Calculated properties

With r2SCAN meta-GGA, we obtain for ordered Cd0.25Zn0.5Hg0.25S (I-4) (same cell size and shape as CdZn2HgSe4) a mean electron mass of 0.12 m_e.

Calculations on C18H4F4N4S4 (P-1) (P = 4.5 GPa) with HISS yield a mean electron mass of 1.41 m_e.

With r2SCAN meta-GGA, we obtain for tin cadmium sulfide (Sn3CdS4) (P-43m) a mean electron mass of 0.35 m_e.

Calculations on ordered In0.6Sc0.4N (C2/m) with GGA-PBEsol yield a mean electron mass of 0.18 m_e.